Computed values

r²SCAN gives As2 Cs1 Cu3 O8 Rb2 (R-3m) an incompressibility of 26 GPa.